{"compound": "cubic Co₄InO₈ (001) surface", "space_group": "F4̄3m, No. 216", "system": "4.1 Å thick film", "method": "LDA+U", "density of states N(E) averaged over approximately E_F ± 0.2 eV [states/eV per atom]": 0.425, "spin polarisation of the electronic states near the Fermi level [%]": 99.56, "max. atomic spin moment m_s [Bohr magnetons]": 1.610}
{"compound": "rhombohedral Cu₃Si₂ (101̄1) surface", "space_group": "R3̄m, No. 166", "system": "9.3 Å thick film", "method": "N12", "density of states N(E) averaged over approximately E_F ± 0.2 eV [states/eV per atom]": 0.324}
{"compound": "rhombohedral Pd₂Ni₂Zn₃", "space_group": "R3̄m, No. 166", "method": "r2SCAN+rVV10", "density of states N(E) averaged over approximately E_F ± 0.2 eV [states/eV per atom]": 0.485}
{"compound": "tetragonal W₅Mo₃ (110) surface", "space_group": "P4/mmm, No. 123", "system": "6.7 Å thick film", "method": "WC", "remark": "doubtful", "density of states N(E) averaged over approximately E_F ± 0.2 eV [states/eV per atom]": 0.980}
{"compound": "hexagonal CaHgSn", "space_group": "P6₃mc, No. 186", "method": "r2SCAN+SOC", "density of states N(E) averaged over approximately E_F ± 0.2 eV [states/eV per atom]": 0.115}
{"compound": "TaCo₂Ni", "system": "(0001) film, ca. 12 Å thick, in the ordered crystal's own setting, outermost Co sites occupied by Cu", "method": "PBEsol", "density of states N(E) averaged over approximately E_F ± 0.2 eV [states/eV per atom]": 0.678}
{"compound": "Heusler TaCo₂Al (110) surface", "system": "6.2 Å thick film", "method": "PBEsol", "density of states N(E) averaged over approximately E_F ± 0.2 eV [states/eV per atom]": 0.806, "max. atomic spin moment m_s [Bohr magnetons]": 0.037}
{"compound": "Mg2IrAl3", "space_group": "P63/mmc", "system": "(10-10) surface, 4.5 Å film", "method": "HSE06", "density of states N(E) averaged over approximately E_F ± 0.2 eV [states/eV per atom]": 0.433}